DFT results

HSE06 ΔSCF on r²SCAN+rVV10 geometries gives an In atom (in C6H20InN3; bonded to 3 N, and to 2 O of the surface) of reacted In(NMe2)3 (turned into C6H20InN3 (with H2 from the slab, on O)) on α-cristobalite SiO2(101) with 4.9 Q³ silanols/nm² (coverage 0.61 per nm²) (remark: not checked against measurements; other products may be lower) a core-level In 3d5/2 binding-energy shift (relative to In bonded to 3 N in gaseous In(NMe2)3) of 0.56 eV.